Simulation summary

| Crystal | Symmetry | System | Method | Remark | Result | observed |
|---|---|---|---|---|---|---|
| Mo3Pd2N (001) surface | P4_132, #213 | t_film = 10.2 Å | HSE03 | - | density of states within about 0.2 eV of the Fermi energy 0.501 states/eV per atom | - |
| PbCd2STe2 (11-20) surface | P3m1, #156 | t_film = 4.7 Å | DFT (PBEsol) | - | computed energy band gap 2.17 eV | - |
| Ti8In (001) surface | I4/mmm, #139 | t_film = 3.9 Å | vdW-DF-C09 | doubtful: it includes the strain energy of another functional's geometry | surface energy per unit area 2.02 J m⁻² | - |
| Li2ZnGeO4 | Pmn2_1, #31 | - | DFT (PBEsol) | - | E_form -1.92 eV/atom | - |
| Y3Pd2 | P4/mbm | (100) surface, 11.5 Å film | DFT (PBEsol) | - | E_vac − E_F 3.42 eV | - |
| La5AgS8 | I-4, #82 | - | BLYP | - | computed largest spacing between adjacent energy levels near the Fermi level 1.603 eV; computed highest occupied to lowest unoccupied eigenvalue gap 1.603 eV | - |
| HgZnSe2 (010) surface | Cm, #8 | t_film = 4.1 Å | HISS | - | IP 6.37 eV | - |
| Mg3Pb5S8 | Amm2, #38 | Be on the Mg site (site 1 of 2), 1 of 6 replaced | LAK | - | computed largest spacing between adjacent energy levels near the Fermi level 1.983 eV; computed highest occupied to lowest unoccupied eigenvalue gap 1.983 eV | - |
| WS2 | Pmn21 | - | MS-PBEl | - | computed energy band gap 0.00 eV | WS2 (phase not stated): band gap = 1.4 eV (n-type, approximate value) |
| Mg3In | P63/mmc | Sn substituting for In, 1 in 12 | MACE-MPA-0 (machine-learned potential) | - | ΔE_sub -0.15 eV | - |
| Nb8Sn3AuC4 | Imm2, #44 | - | r2SCAN meta-GGA | - | V/N 15.7 Å³ per atom | - |
| CsKO | C2/m | - | MACE-MPA-0 (machine-learned potential) | - | G_H 3.33 GPa; Young's modulus (Voigt–Reuss–Hill average) 8.88 GPa; Poisson's ratio ν_H in the Hill approximation 0.331; v_L (polycrystal) 2.160 km/s; polycrystalline transverse sound velocity 1.086 km/s; Debye temperature from elastic constants 109.0 K | - |
| MnCoNi2 (100) surface | I4/mmm, #139 | t_film = 3.5 Å | DFT (PBEsol) | - | density of states within about 0.2 eV of the Fermi energy 1.243 states/eV per atom; spin polarization near E_F -66.84 %; highest spin moment of any atom 3.808 μ_B | - |
| Na3PuO4 | Fmmm, #69 | W on the Pu site, 1 of 4 replaced | HISS | - | computed largest spacing between adjacent energy levels near the Fermi level 2.428 eV; computed highest occupied to lowest unoccupied eigenvalue gap 2.428 eV; net spin magnetisation per cell 10 μ_B; highest spin moment of any atom 3.303 μ_B | - |
| Sr2Pd4GeBi3 | P-4m2 | neutral Bi vacancy (5-fold site), 30-atom cell | r2SCAN meta-GGA | - | average outward relaxation of the first-neighbor shell around the defect -0.714 Å; displacement d_max of the most displaced host atom 1.763 Å | - |
| MgNi5P2 (010) surface | Immm, #71 | t_film = 15.9 Å | r2SCAN meta-GGA | - | surface energy per unit area 1.80 J m⁻² | - |
| Fe3Ir8 | - | (100) film, about 8 Å thick ({510} on the underlying cubic axes) | HSE06 hybrid DFT | - | computed energy band gap 0.00 eV | - |
| Ba2V2O7 | C2/m, #12 | K on the Ba site, 1 of 6 replaced | DFT (PBEsol) | - | net spin magnetisation per cell 1 μ_B; highest spin moment of any atom 0.069 μ_B | - |
| RbLiCl2 (100) surface | P4/nmm, #129 | t_film = 11.8 Å | DFT (PBEsol) | - | surface energy per unit area 0.20 J m⁻² | - |
| GeSc2Te4 (100) surface | I-4m2, #119 | t_film = 8.8 Å | HSE06 hybrid DFT | - | IP 5.02 eV | - |
| Mn5Fe2 (001) surface | C2/c, #15 | t_film = 12.5 Å | DFT (PBEsol) | doubtful | E_vac − E_F 4.21 eV | - |
| NbCrN | P4/nmm, #129 | neutral Nb vacancy, relative to the pure elements, supercell of 24 atoms | AM05 | doubtful: it includes the strain energy of another functional's geometry | E_f 3.47 eV | - |
| Ag2SiSTe2 | Cmc2_1, #36 | - | PET-MAD-S 1.6 (machine-learned potential) | - | Debye temperature from elastic constants 172.5 K | - |
| CaSeO3 | P2_1/c, #14 | In on the Se site, 1 of 8 replaced | HSE06 hybrid DFT | - | a-axis lattice constant 6.417 Å; unit-cell parameter b 6.743 Å; lattice constant c 8.275 Å; mean dopant-site bond length (CN = 3) 2.059 Å; relative variation of the volume per atom 0.856 % | - |
| ZrV3Co2 | Fmm2 | - | PET-OMat-S (machine-learned potential) | doubtful: the cell and its end members may not have kept one structure | enthalpy of mixing ΔH_mix from the I4/mcm end members V2Co and Zr2Co 87.75 meV per atom | - |
| LaRuSn | - | (001) thin film, thickness t ≈ 10 Å (ordered-cell indices), Lu substitution at the outermost La sites | DFT (PBEsol) | - | mean NN distance 2.555 Å; thickness excluding van der Waals radii 7.507 Å; distance from a substituent to the closest unsubstituted atom of the slab 2.551 Å | - |
| BaIrNiZn (11-20) surface | R3m, #160 | t_film = 4.3 Å | r2SCAN meta-GGA | - | E_vac − E_F 3.47 eV | - |
| PbPo | Fm-3m, #225 | neutral interstitial O, 32-atom simulation cell, Po-rich chemical potentials | r2SCAN meta-GGA | - | E_f 0.07 eV | - |
| Pt4S3Se3Te2 | P1, #1 | As on the Te site (site 1 of 2), 1 of 4 replaced | MS-B86bl | doubtful: it includes the strain energy of another functional's geometry | ΔE_sub 0.36 eV | - |
| BaSn2Te3 | P-3m1, #164 | - | OFR2 | - | electron band mass 0.20 m_e | - |
| Cu2Cr3SbS8 | R-3m, #166 | neutral S antisite on the Cu site, 28-atom supercell | r2SCAN meta-GGA | - | average outward relaxation of the first-neighbor shell around the defect 0.178 Å; displacement d_max of the most displaced host atom 0.305 Å | - |
| Cs4H3Br | Pmmm, #47 | - | r2SCAN meta-GGA | doubtful | hole effective mass m_h* harmonically averaged over directions 0.987 m_e | - |